1. WTeSe, sheet: HSE06 (remark: doubtful: it includes the strain energy of another functional's geometry) enthalpy of mixing from the two-dimensional end members WTe₂ and WSe₂ of the same structure type -10.09 meV/atom
2. TaMoCN (P3m1, trigonal), (11-20) face, 8.8 Å thick film: revPBE (remark: doubtful: it includes the strain energy of another functional's geometry) surface energy γ 2.30 J/m²